{"compound": "Zr9SiTe15", "space_group": "P3m1", "method": "r2SCAN", "density [g/cm³]": 5.97, "energy above competing phases [meV/atom]": 96, "cohesive energy [eV/atom]": 4.56, "states at Fermi level [per eV per atom]": 0.27}
{"compound": "Li2Ni23O24", "space_group": "P2/m", "system": "gap: HSE06, wavelength: 589, thickness: 500", "method": "r2SCAN+U with independent particles and HSE06's gap", "spread of the onset of absorption between polarisations [eV]": 0.04, "absorption coefficient at 589 nm [per μm]": 0.00, "limiting solar efficiency of a film 500 nm thick [%]": 0.0, "electronic permittivity by independent particles": 4.65, "Abbe number": 25.6}